Calculated properties

Within HSE06-D3(BJ)//r2SCAN+rVV10, the reaction O-H* + SiMe2(C2H4CF3)(NMe2) → O-SiMe2(C2H4CF3)* + HNMe2 (SiMe2(C2H4CF3)(NMe2) = (dimethylamino)dimethyl(3,3,3-trifluoropropyl)silane) on amorphous SiO2 with 4.1 OH/nm² (1.45 nm² cell) (remark: not checked against measurements; one patch of a glass that a learned potential made; the slab has a lower form) is found to have a ΔE_rxn (separated reactants → adsorbed products) of -1.63 eV, a reaction energy from the separated reactants to the separated products of -1.15 eV and a by-product desorption energy of 0.48 eV.
Within PBEsol (partly with r2SCAN force constants) + T-matrix and Boltzmann transport, an Al_Si center in zinc-blende Ge0.5Si0.5 (ordered model, charge -1, no free-carrier scattering, 1e20 defects/cm³) (remark: the same calculation in r2SCAN missed its lab check on dopants that give free carriers; the change in the bonds probably reaches beyond the atoms calculated; the real, disordered material conducts heat much less well) is found to have a κ_L at 200 K of 121 W/mK, a κ_L at 400 K of 61.7 W/mK and a κ_L at 600 K of 41.1 W/mK.
the gas-phase dissociative ionization e⁻ + Si(allyl)Cl3 → Si(allyl)Cl2 + Cl⁺ + 2 e⁻ was studied in CCSD(T)//ωB97X-D3(BJ) (remark: not checked against measurements), where its thermochemical threshold E_th(0 K) equals 17.69 eV.
chlorine incorporated in place of oxygen in an amorphous oxide of In, Ga and Zn in the atomic ratio 1:1:4 (Fermi level at the conduction band minimum, against ½Cl2 and ½O2) was studied in DD-PBE0 (remark: a learned potential made the glass; not checked against measurements; some of its traps are shallow in r2SCAN, and may ionise in a larger cell), where its standard deviation of the site-dependent formation energy for the charge state q = -1 equals 0.61 eV.
the reaction CH3C* → CH2C* + H* on Co/Si-terminated CoSi(100) was studied in harmonic transition-state theory on rev-vdW-DF2 (remark: this method missed its lab check on barriers), where its log10 of the forward rate constant in s⁻¹ at 200 °C equals 6.1, its log10 of the forward rate constant in s⁻¹ at 300 °C equals 7.2, its log10 of the forward rate constant in s⁻¹ at 400 °C equals 8.0 and its log10 k_b (s⁻¹ per site, unit coverages) at 300 °C equals 9.9.
Within HSE06 hybrid DFT, a Ga dangling bond (backed by three N) near the interface of Si3N4 on the polar faces of GaN (0.6 Å into the GaN from interface 1, the Ga face, (0001), of GaN against Si3N4, total charge 0, reaction: Ga-H + HF → Ga-F + H2) (remark: one path at one site in one model; not checked against measurements) is found to have a relative energy of the transition structure (zero: neutral passivated defect alone + gaseous HF) of 1.82 eV, an E_final − [E(isolated neutral passivated site) + E(HF, gas)] of 0.95 eV and a ΔE of reaction, isolated reactants to isolated products of -1.22 eV.
Within B2GP-PLYP-D3(BJ)//ωB97X-D3(BJ), SCl⁻ production from S2Cl2 by gas-phase dissociative attachment (neutral fragment SCl) (parent molecule: disulfur dichloride) (remark: not checked against measurements) is found to have a thermochemical threshold E_th(0 K) of 0.17 eV.
The (H_i–Fe_Ga) defect complex in wurtzite GaN (charge 0, spin 2, about Cs symmetry, nucleus: Ga with 4 N at 1.92 to 1.96 Å, 3.4 Å from the atom with the most spin) was studied in PBEsol on HSE06 geometries, where its e²qQ/h for ⁶⁹Ga equals -4.61 MHz and its atomic spin population (Voronoi partitioning) equals 0.014 electrons.
A F_i center in cubic In2O3 (charge 0, spin 1/2, about C1 symmetry, nucleus: In with 6 O at 2.10 to 2.23 Å, 2.11 Å from the atom with the most spin) was studied in HSE06 hybrid DFT (remark: the isotropic part lacks core polarization), where its ¹¹⁵In HFC tensor principal value closest to zero equals -114 MHz, its A(¹¹⁵In) principal value (second largest in magnitude) equals -116 MHz and its ¹¹⁵In HFC tensor principal value of greatest magnitude equals -119 MHz.
An Y_Mo center in 3R-MoS2 was studied in DD-RSH-CAM (remark: a charge may not be stable; this method missed its lab check), where its lowest value of q among the stable charge states equals -3 e.
The reaction SiH3CH3(g) → SiH2CH3* + H* (dissociative adsorption) at the two atoms of the upper terrace's last dimer (bare Si and bare Si) on clean Si(001)-(2×1) with rebonded SB steps (4.73 nm² cell) was studied in r2SCAN+rVV10 (remark: not checked against measurements; the steps were kept buckled, though a level form with spins is lower in some methods), where its ΔE_rxn from the separated reactants to the product equals -2.19 eV.
one Ru atom on free-standing monolayer 1T-PtSe2 with one Se vacancy in the upper face was studied in rev-vdW-DF2 on r2SCAN+rVV10 geometries (remark: not checked against measurements; the top is a crossing of two electronic states), where its penetration barrier from above, relative to the landing site equals 2.40 eV.